ordered Si0.5Ge0.5 [Cm, No. 8], +0.8% uniaxial deformation along [010] by GFN1-xTB (tight binding) -> calculated electronic band gap 0.31 eV [measured: Si0.5Ge0.5 (alloy, amorphous): optical gap = 1.43 eV (film, hydrogenated a-Si,Ge:H, about 50 at.% Ge, magnetron sputtered, Tauc plot)]
cobalt zinc oxide (CoZnO2) [Cm, No. 8], -2.25% (001) biaxial strain by PBEsol -> lattice parameter a 5.346 Å, lattice constant b 3.111 Å, unit-cell parameter c 5.647 Å, density ρ 5.818 g/cc, average nearest-neighbor distance 1.914 Å, shortest O–neighbor distance in the first coordination shell 1.890 Å
Ge1 Se1, atomically thin sheet by PBE -> mean in-plane stiffness (2D Young's modulus) 30.75 N/m
Co1 Ge1 Ru1 Si1 [Pmn21, No. 31] by r2SCAN+rVV10 -> net spin moment 0.19 μB/atom
Pd1 Si1 [P63/mmc, No. 194] by PBEsol -> heat of formation -0.46 eV atom⁻¹ [measured: Pd1 Si1 (Pnma): formation enthalpy = -57.7 kJ/mol, or -0.299 eV/atom (298 K)]
ReRu intermetallic [R-3m, No. 166] by optB86b-vdW (remark: doubtful: it includes the strain energy of another functional's geometry) -> heat of formation 0.06 eV atom⁻¹
ordered Si0.25Ge0.75O2 [Cmmm, No. 65] by RPBE -> ΔE vs. Immm order -2.303 meV per atom
lead aluminum hafnium oxide (PbAl2HfO6) [P4/mmm, No. 123], at p = 6 GPa by PET-OMAD-S (machine-learned potential) -> volume 9.8 Å³ per atom